Calculated properties

At the HSE06+D3(BJ) level, VNbO4 (100) in Imm2 (5.9 Å thick) shows a magnetic moment of 0.33 μB per atom. At the GGA-PBE level, CaAu2Si2 in Fmmm shows a computed band gap Eg of 0.00 eV.